Computed values

* Ag2ZnScF7 (No. 44): r2SCAN meta-GGA Zn–F nearest-neighbor distance 1.97 angstrom, Sc–F nearest-neighbor distance 2.00 angstrom, Ag–F nearest-neighbor distance 2.34 angstrom
* Tl3Co(NO2)6 (Fm-3): r2SCAN+U N–O nearest-neighbor distance 1.24 angstrom, Co–N nearest-neighbor distance 1.95 angstrom, Tl–O nearest-neighbor distance 2.99 angstrom
* ordered Ba0.5Sr1.5Ge (No. 26): r2SCAN meta-GGA Sr–Ge nearest-neighbor distance 3.17 angstrom, Ba–Ge nearest-neighbor distance 3.36 angstrom
* 4H-SnSe2: r2SCAN+rVV10 Sn–Se nearest-neighbor distance 2.71 angstrom
* CrSiF6 (No. 2): r2SCAN+U Si–F nearest-neighbor distance 1.66 angstrom, Cr–F nearest-neighbor distance 2.01 angstrom
* Rh2O3(II)-type Fe2O3: r2SCAN+U Fe–O nearest-neighbor distance 1.96 angstrom
* Bi4V2O11 (No. 8): r2SCAN meta-GGA V–O nearest-neighbor distance 1.64 angstrom, Bi–O nearest-neighbor distance 2.10 angstrom
* Cu2SnSe2S (No. 36): r2SCAN meta-GGA Cu–S nearest-neighbor distance 2.27 angstrom, Cu–Se nearest-neighbor distance 2.41 angstrom, Sn–S nearest-neighbor distance 2.53 angstrom
* BaB2Se6 (No. 64): r2SCAN meta-GGA B–Se nearest-neighbor distance 2.04 angstrom, Ba–Se nearest-neighbor distance 3.41 angstrom
* Bi2ZnF12 (No. 2): r2SCAN+rVV10 Bi–F nearest-neighbor distance 1.96 angstrom, Zn–F nearest-neighbor distance 2.01 angstrom
* Na3Y(CO3)3 (No. 40): r2SCAN meta-GGA C–O nearest-neighbor distance 1.28 angstrom, Na–O nearest-neighbor distance 2.27 angstrom, Y–O nearest-neighbor distance 2.37 angstrom
* spinel Na2MoO4: r2SCAN meta-GGA Mo–O nearest-neighbor distance 1.77 angstrom, Na–O nearest-neighbor distance 2.38 angstrom
* Ca2MgRuO6 (No. 14): r2SCAN meta-GGA Ru–O nearest-neighbor distance 1.91 angstrom, Mg–O nearest-neighbor distance 2.04 angstrom, Ca–O nearest-neighbor distance 2.33 angstrom
* SrMg2Ga2N4 (Cm): r2SCAN meta-GGA Ga–N nearest-neighbor distance 1.93 angstrom, Mg–N nearest-neighbor distance 2.03 angstrom, Sr–N nearest-neighbor distance 2.72 angstrom
* ZnNiGaO4 (No. 15): r2SCAN+U Ni–O nearest-neighbor distance 1.90 angstrom, Ga–O nearest-neighbor distance 1.95 angstrom, Zn–O nearest-neighbor distance 1.96 angstrom
* r-BS: r2SCAN+rVV10 nearest-neighbour B–B distance 1.70 angstrom, B–S nearest-neighbor distance 1.95 angstrom
* HfS2 (No. 11): r2SCAN meta-GGA Hf–S nearest-neighbor distance 2.53 angstrom
* Ca4N2S (No. 63): r2SCAN meta-GGA Ca–N nearest-neighbor distance 2.37 angstrom, Ca–S nearest-neighbor distance 2.73 angstrom
* alpha-Li3BN2: r2SCAN meta-GGA B–N nearest-neighbor distance 1.34 angstrom, Li–N nearest-neighbor distance 1.94 angstrom
* La3TiO6 (No. 36): r2SCAN+U Ti–O nearest-neighbor distance 1.92 angstrom, La–O nearest-neighbor distance 2.36 angstrom
* Cu2HgSiSeS3 (No. 8): r2SCAN meta-GGA Si–S nearest-neighbor distance 2.15 angstrom, Cu–S nearest-neighbor distance 2.29 angstrom, Si–Se nearest-neighbor distance 2.29 angstrom, Hg–S nearest-neighbor distance 2.56 angstrom
* MgNi2P (No. 62): r2SCAN meta-GGA Ni–P nearest-neighbor distance 2.23 angstrom, Mg–P nearest-neighbor distance 2.59 angstrom
* AuSbTe (No. 15): r2SCAN+rVV10 Au–Sb nearest-neighbor distance 2.70 angstrom, Au–Te nearest-neighbor distance 2.74 angstrom
* NH4FePO4·H2O (Pc): r2SCAN+U+rVV10 H–O nearest-neighbor distance 0.98 angstrom, N–H nearest-neighbor distance 1.02 angstrom, P–O nearest-neighbor distance 1.52 angstrom, Fe–O nearest-neighbor distance 2.03 angstrom
* NaCaAsO4 (No. 62): r2SCAN meta-GGA As–O nearest-neighbor distance 1.68 angstrom, Ca–O nearest-neighbor distance 2.30 angstrom, Na–O nearest-neighbor distance 2.37 angstrom
* ZnFeSi2O6 (No. 15): r2SCAN+U Si–O nearest-neighbor distance 1.61 angstrom, Zn–O nearest-neighbor distance 1.90 angstrom, Fe–O nearest-neighbor distance 2.03 angstrom
* Ag2CdGeTe4 (No. 121): r2SCAN+rVV10 Ge–Te nearest-neighbor distance 2.62 angstrom, Ag–Te nearest-neighbor distance 2.75 angstrom, Cd–Te nearest-neighbor distance 2.86 angstrom
* PdRuF6 (No. 148): r2SCAN meta-GGA Ru–F nearest-neighbor distance 1.92 angstrom, Pd–F nearest-neighbor distance 2.17 angstrom
* La3AuSiS7 (No. 173): r2SCAN meta-GGA Si–S nearest-neighbor distance 2.11 angstrom, Au–S nearest-neighbor distance 2.43 angstrom, La–S nearest-neighbor distance 2.92 angstrom
* Sr2NiN2 (No. 139): r2SCAN meta-GGA Ni–N nearest-neighbor distance 1.74 angstrom, Sr–N nearest-neighbor distance 2.63 angstrom
* La6Ge3S14 (No. 143): r2SCAN meta-GGA Ge–S nearest-neighbor distance 2.18 angstrom, La–S nearest-neighbor distance 2.91 angstrom
* KHSiO3 (No. 64): r2SCAN meta-GGA H–O nearest-neighbor distance 1.01 angstrom, Si–O nearest-neighbor distance 1.58 angstrom, K–O nearest-neighbor distance 2.66 angstrom